{"formula": "MgTiNi2Sb2", "sg": "I-42d", "xc": "r²SCAN + spin-orbit coupling", "remark": "The undoped crystal's own electrons and holes change the coefficient by 10 μV/K or more up to 10¹⁹ per cm³ at 600 K and up to 10²⁰ at 900 K, and the second set's often at heavier doping and lower temperature too. Those values hang on the gap, and on giving electrons and holes the same relaxation time. HSE06 gives these bands a gap of 0.54 eV", "undoped Seebeck coefficient (a, 300 K) [μV/K]": -115, "undoped Seebeck coefficient (a, 600 K) [μV/K]": -28, "undoped Seebeck coefficient (a, 900 K) [μV/K]": 22, "undoped Seebeck coefficient (c, 300 K) [μV/K]": 717, "undoped Seebeck coefficient (c, 600 K) [μV/K]": 357, "undoped Seebeck coefficient (c, 900 K) [μV/K]": 246}
{"formula": "NiSr₄O₆", "sg": "R3̄c", "case": "at 300 K", "xc": "r²SCAN+U", "lattice thermal conductivity (a) [W/(m K)]": 4.1, "lattice thermal conductivity (b) [W/(m K)]": 4.1, "lattice thermal conductivity (c) [W/(m K)]": 4.8}